According to PBEsol, KBeBr3 (space group Cmc21) has a maximum zone-centre phonon frequency ω_max of the modelled cell of 540.3 cm^-1. According to r²SCAN, Lu2GaTe (space group R-3m) has a density of states N(E) averaged over approximately EF ± 0.2 eV of 0.337 states/eV per atom, a Fermi-surface average of vF of 6.263 10⁵ m/s, a Drude ħω_p (rms average over x, y and z) of 3.647 eV, an ab-plane unscreened plasma frequency of 4.258 eV, a free-carrier plasma energy in the c direction of 1.908 eV and a directionally averaged resistivity–mean free path product of 22.96 10⁻¹⁶ Ω m². According to HSE06, TiRh2Zn (space group P4/mmm) has a lowest q = 0 optical phonon frequency ν_opt (minus sign if imaginary) of 140.8 cm^-1. At the r²SCAN level, InB4N5 (space group Imm2) shows a volume per atom of 7 Å³/atom. At the SOGGA11 level, Cd3HgSTe3 (space group P3m1) (-1% uniaxial strain along [11-20]) shows a volume per atom of 35 Å³/atom. According to HSE06, YSH (space group P63/mmc) (+1% biaxial strain in the (11-20) plane) has a calculated energy band gap of 2.9 eV. At the PBEsol level, CaRhO6I (space group P312) shows a G_VRH of 52.62 GPa, an aggregate Young's modulus Y (VRH) of 135.7 GPa, a single-crystal elastic constant C11 of 242.4 GPa, a single-crystal elastic constant C12 of 116.2 GPa and a single-crystal elastic constant C13 of 60.91 GPa. According to MACE-MPA-0 (machine-learned potential), Zr3ScCd4 (space group I4mm) has an E_form of -0.1 eV atom⁻¹.